The (100) surface of AgSbO(SeO3)2 in Cmcm (ending in Se over O, from the bulk band edges) was studied in r2SCAN+rVV10, where its electron affinity (EA) equals 3.0 eV.

The Va_Sb defect in cubic GaAl3Sb4 in P-43m (under the most favorable growth conditions for the defect) was studied in r2SCAN+rVV10 with HSE06 band edges, where its defect formation energy at mid-gap equals 3.29 eV.

The O_i defect in cubic Mg6ZrO8 in Fm-3m (under the most favorable growth conditions for the defect) was studied in r2SCAN with HSE06 band edges (remark: further charges may be stable; The perfect crystal gains by a distortion that a defect or a carrier set off in another calculation, so it is probably unstable at 0 K, and these numbers are for the undistorted form), where its defect formation energy at mid-gap equals 1.70 eV.

Within r²SCAN, the (210) surface of ZrRh in Pnma (ending in Rh over Zr) is found to have a surface energy per unit area of 1.7 J/m^2.

Within r²SCAN, the (110) surface of ScRuGe2 in Pbam (ending in 2 Ge over 2 Sc and ScRu2Ge4) is found to have a surface energy per unit area of 1.3 J/m^2.

P vacancy in chalcopyrite ZnSiP2 in I-42d was studied in r2SCAN with HSE06 band edges, where its unpaired electron number in the q = +1 state equals 0.00, its unpaired electron number in the q = 0 state equals 1 and its unpaired electron number in the q = -1 state equals 0.00.

Within r2SCAN with HSE06 band edges, the Ca_Ga defect in hexagonal Ca6GaN5 in P63/mcm is found to have a zero-phonon transition energy for electron capture by the q = 0 defect of 0.81 eV, a reorganisation energy λ for electron capture by a centre of charge 0 of 0.51 eV, a mean phonon energy ħω for electron capture at q = 0 of 46 meV, a lower bound on the electron–phonon coupling strength (Huang–Rhys S) for electron capture at defect charge 0 of 11.0 and a configuration-coordinate crossing-point barrier for electron capture by the 0 charge state of 0.04 eV.

the orthorhombic La2SnS5(010) surface in Pbam (terminated by a half layer of SnS over S) was studied in r²SCAN, where its surface energy per unit area equals 0.7 J/m^2.

Within r²SCAN, the (Ir_Si + Si_Ir) defect complex in tetragonal LaIrSi3 in I4mm (charge: 0) is found to have an antisite pair formation energy (nearby sites) of 1.43 eV.

The neutral Va_Ba defect in Ruddlesden–Popper Ba3Sn2O7 (in the barium-rich limit, 4e position at fractional coordinates 0, 0, 0.19) was studied in r²SCAN, where its formation energy before relaxation equals 10.16 eV and its net magnetic moment change Δμ equals 2 μ_B.

A small electron polaron in orthorhombic RbAuSe in Cmcm was studied in r2SCAN+rVV10 (remark: no self-trapped carrier was found), where its trapping energy E_trap equals 0.00 eV.

the hexagonal Ir2Al5(0001) surface in P63/mmc (terminated by a half layer of Al over 3 Al) was studied in r²SCAN, where its workfunction equals 3.8 eV.